DFT results

LDA predicts that In₅GaAs₃Sb₃ (Pmm2, No. 25) (remark: doubtful: it includes the strain energy of another functional's geometry) has an enthalpy of formation of -0.1 eV/atom.

mBEEF gives Ti₄CoAg (P4/mmm, No. 123) a density of states within about 0.2 eV of the Fermi energy of 0.587 states/eV per atom, a spin polarization near EF of 5.65 % and a maximum site-projected spin moment of 1.191 Bohr magnetons.

HSE gives AlNi₅ (Cmmm, No. 65) a magnetization M of 0.5 μB/atom.

HSE06+D3 gives C20H16Br2 (P-1) a calculated direct gap Eg,dir of 4.337 eV and a harmonic mean of the directional hole effective masses of 6.305 m_e.

GGA-PBEsol predicts that Pb₃ZrTi₂O₉ (Cm, No. 8) has a mean atomic volume of 13 Å^3/atom.

HSE predicts that Fr₃NaBrCl₃ (Amm2, No. 38) has a calculated direct gap Eg,dir of 4.971 eV and an optical transition energy (median) of 11.35 eV.

GGA-PBEsol gives K₄AuCuAsP (Cm, No. 8) (under an applied pressure of 3 GPa) a mean atomic volume of 24 Å^3/atom.

MACE-MPA-0 (machine-learned potential) predicts that BaRhO6I (P312) has a softest optical mode frequency at q = 0 (negative if unstable) of 86.41 cm-1.

GGA-PBEsol predicts that Fe₂Pt₅Ni₃ (C2/m, No. 12) (-1% [010] uniaxial strain) has a density of states within about 0.2 eV of the Fermi energy of 1.023 states/eV per atom, a spin polarization near EF of -34.59 %, a maximum site-projected spin moment of 2.937 Bohr magnetons, an energy relative to the unstrained structure of 0.557 meV per atom and a uniaxial stress σ (positive in tension) of -1.335 GPa.

MACE-MPA-0 (machine-learned potential) gives CoPd2NiSi4 (Pm) (-2% biaxial strain in the (001) plane) a mean atomic volume of 13 Å^3/atom.

r²SCAN gives CdAuF₅ (P-1, No. 2) a harmonic mean of the directional hole effective masses of 1.918 m_e.

r2SCAN+D3(BJ) gives C₄H₂₀B₄F₂N₂O₆ (P-1, No. 2) (under an applied pressure of 3 GPa) an electron band mass of 2.55 m_e.